{"compound": "one Ti atom on free-standing monolayer 1H-MoS2 with O in place of both S atoms of one column", "system": "at the transition state for passing through", "method": "r2SCAN+rVV10", "distance from the sheet's mid-plane [Å]": 0.62, "Bader charge of Ti [e]": 1.69, "Hirshfeld moment of Ti [μB]": 0.00, "net spin moment [μB]": 0, "shortest Ti-O distance [Å]": 1.84, "shortest Ti-Mo distance [Å]": 2.48}